{"compound": "BaMgAu₂Sn", "space_group": "I4̄m2, tetragonal", "method": "HISS", "mean atomic volume [Å³/atom]": 25.6}